DFT results

the gas-phase reaction Ir(thd)(chd) → Ir(chd) + thd (chd: 1,3-cyclohexadiene, thd: 2,2,6,6-tetramethyl-3,5-heptanedionato) was studied in PBE0-D3(BJ), where its Ir-O bond length to the leaving ligand in the reactant equals 2.022 angstrom, its overall Wiberg-Mayer bond order between the leaving ligand and the rest of the complex equals 0.78, its Σq_Bader over the atoms of the leaving ligand, reactant state equals -0.62 e and its electronic bond dissociation energy without fragment relaxation equals 593 kJ/mol.